reactant complex of the gas-phase ligand exchange ScCp2Cl + AlH3 → ScHCpCl + AlH2Cp, singlet by PBE0-D3(BJ)//ωB97X-D3(BJ) (remark: not checked against measurements) -> ΔH_298 with respect to the isolated reactants -162.3 kJ/mol